Simulation summary

Q: What does HISS give for the point defect Sn_Hf in baddeleyite-type hafnia (overall spin moment 1 μB when the defect charge is +1, 0 μB when it is 0) (remark: the host also self-traps holes; from an extrapolated curve; such barriers missed their lab check, and real ones can be far lower)?
A: The Marcus barrier for hole capture in charge state 0 is 0.09 eV.

Q: What does DFT-HSE06 give for the point defect Cl_Si in silicon (overall spin moment 1 μB when the defect charge is +2, 0 μB when it is +1) (remark: the spin is unsure; may be a broken-symmetry spin state; other motions may carry the capture; such barriers missed their lab check, and real ones can be far lower)?
A: The Marcus electron-capture barrier, q = +2 is 2.43 eV.